DFT results

amorphous phase of InGaZnO4 (3 K/ps quench), 12 O atoms (those within 4 Å of the defect) at an O vacancy (charge 0; the missing O was bonded to 2 In, 1 Ga and 1 Zn; nearest metals Zn at 1.5 Å, In at 1.9 Å, Ga at 2.1 Å, In at 3.0 Å and Ga at 3.6 Å) / r²SCAN (remark: not checked against measurements; a learned potential made the glass; includes a lasting rearrangement of the glass) / average O 1s XPS binding-energy shift (initial-state approximation, referenced to the same atoms without the defect): 0.03 eV